Computed values

zinc-blende boron monophosphide [F$\bar{4}$3m, #216], B-site La, neutral, La relaxed off-center by r2SCAN + T-matrix (remark: not checked against measurements; rough, as an atom is too loosely held to be harmonic) => resonance frequency for phonon scattering 1.1 THz